* BaVS3 (Cc): r²SCAN CBM effective mass 3.40 m_0
* potassium hexafluororhodate(IV) (No. 164): r²SCAN CBM effective mass 13.00 m_0